Calculated properties

r2SCAN+rVV10 gives B₇Ir₃N₇Pt₃Rb₂Te₁₂Tl (P3) a ρ_calc of 6.73 g cm⁻³, an E_hull (compound itself excluded from the hull) of 76 meV per atom and a cohesive energy per atom of 5.17 eV/atom.

r²SCAN gives ScInN2 (R-3m) a ρ_calc of 6.50 g cm⁻³, an E_hull (compound itself excluded from the hull) of 117 meV per atom and a cohesive energy per atom of 5.02 eV/atom.

HSE06+D3 gives ordered Ge₀.₁₂₅Si₀.₈₇₅ (I4̄2m) a computed Eg (direct) of 1.17 eV, a computed band gap including spin-orbit coupling of 0.96 eV, a ρ_calc of 2.82 g cm⁻³ and an E_hull (compound itself excluded from the hull) of 5 meV per atom.

r²SCAN gives BaGa4O7 (P-31c) a formation energy per atom of -2.32 eV/atom.

r²SCAN gives the (0 1 1̄) surface of Hf₂Ir₂Rh₅Sb₇Ta₄ (P1) (remark: may be polar) a surface energy per unit area of 1.84 J/m2.

r2SCAN+rVV10 gives a neutral V_Cu center in Cu₂HgSSnTe₃ (Cm) a change in net magnetic moment per vacancy of 0.00 μ_B.

r²SCAN predicts that CuO₆Sc₃ (Ibca) has a total magnetic moment per atom of 0.00 Bohr magnetons per atom.

r2SCAN+rVV10 predicts that HIn₂K₆NS₅ (P1) has a mean atomic volume of 27.1 Å³/atom.

r2SCAN+rVV10 gives CuNbF8 (P2/c) a bulk elastic modulus of 26 GPa.

r²SCAN gives TiCr2 (P4/nmm) a largest local moment of 2.52 μ_B, a μ0M of 0.00 T and an absolute DOS spin polarization at EF of 0.00 %.

r²SCAN gives As₃CsO₁₂Zr₂ (P2₁3) a formation energy per atom of -2.28 eV/atom.

r²SCAN predicts that Al₄C₄Hf (P6̄m2) has a total magnetic moment per atom of 0.00 Bohr magnetons per atom.

r²SCAN predicts that Nd2MgHfO6 (P21/c) has a ρ_calc of 7.62 g cm⁻³ and an E_hull (compound itself excluded from the hull) of -3 meV per atom.

r2SCAN+rVV10 predicts that Ac2O3 (P21/m) has a total magnetic moment per atom of 0.00 Bohr magnetons per atom.

r²SCAN gives Li₃S₈VZn₄ (P4̄) a mean atomic volume of 19.9 Å³/atom.

r2SCAN+rVV10 predicts that the (0001) surface of La2Th (P-3m1) has a workfunction of 3.47 eV.

r²SCAN gives Al₂CsF₁₅Hf₂ (C2) a mean atomic volume of 15.0 Å³/atom.

r²SCAN gives the (2 1 0) surface of O₇Sr₃Ti₂ (P4/mmm) a surface energy per unit area of 1.29 J/m2.

r2SCAN+rVV10 predicts that the (1 0 1) surface of Cs₄Se₃Zn (P2₁/m) has a surface energy per unit area of 0.28 J/m2.

r²SCAN gives Be₈BiGe₈P₁₅ (P1) a shear elastic modulus of 67 GPa and an E of 160 GPa.

r²SCAN gives the (4 0 1̄) surface of Cu₃Ir₈Li₄Sb₄Sc₃Sn₆Zr₇ (Cm) (remark: may be polar) a surface energy per unit area of 1.67 J/m2.

r²SCAN gives CoMn₈NiPt₆ (Cmmm) a total magnetic moment per atom of 0.04 Bohr magnetons per atom.

r²SCAN gives a neutral V_Ca center in As₂Au₂CaRb (P6̄m2) a change in net magnetic moment per vacancy of 0.00 μ_B.

DD-r2SCANH with spin-orbit coupling predicts that Al₂CuN₄P (I4̄2m) has a smallest vertical gap relative to the band gap Eg, both from DD-r2SCANH of 1.04 eV.

HSE predicts that Y2MgPtW2O12 (P21) has a computed Eg (direct) of 2.87 eV.

r2SCAN+U predicts that Ti2W3O13 (C2221) has a ρ_calc of 6.07 g cm⁻³ and an E_hull (compound itself excluded from the hull) of 30 meV per atom.

r²SCAN gives N₃NaTa₂ (P6₃/mmc) a total magnetic moment per atom of 0.00 Bohr magnetons per atom.

r²SCAN gives N₂SrTa (P4/nmm) a formation energy per atom of -1.18 eV/atom.

r²SCAN gives Bi₁₃O₂₀ (I23) (remark: the magnetic order is undecided) a total magnetic moment per atom of 0.03 Bohr magnetons per atom.

r2SCAN+rVV10 predicts that Br₂CaO₂Pb₂ (C2/m) has a formation energy per atom of -1.80 eV/atom.

r²SCAN predicts that the (0001) surface of 2H-NbS₂ (P6₃/mmc) has a valence band maximum below the vacuum level of 6.28 eV.

r2SCAN+U+rVV10 predicts that the (2 0 1) surface of Cu₂O₅Sc₂ (Pna2₁) (remark: may be polar) has a surface energy per unit area of 1.57 J/m2.